Simulation summary

Ni2Si3(0001) (P6_3/mmc), sites: 2; the study of adsorption in the RPA (on RPBE's orbitals and structures); random-phase approximation (RPA) energy of atop-bound H minus that at its lowest-energy alternative site: -0.38 eV; ΔE_RPA(top − best non-top site) for CO: -0.09 eV
AlZnPt2(111) (P4/mmm), sites: 2; the study of adsorption in the RPA (on RPBE's orbitals and structures); random-phase approximation (RPA) energy of atop-bound H minus that at its lowest-energy alternative site: -0.03 eV; ΔE_RPA(top − best non-top site) for CO: -0.28 eV
Ca2MgPd2 (Immm), (112) surface, sites: 2; the study of adsorption in the RPA (on RPBE's orbitals and structures); random-phase approximation (RPA) energy of atop-bound H minus that at its lowest-energy alternative site: -0.05 eV; ΔE_RPA(top − best non-top site) for CO: -0.06 eV
PtRu(0001) (R-3m), sites: 2; the study of adsorption in the RPA (on RPBE's orbitals and structures); random-phase approximation (RPA) energy of atop-bound H minus that at its lowest-energy alternative site: -0.02 eV; ΔE_RPA(top − best non-top site) for CO: -0.19 eV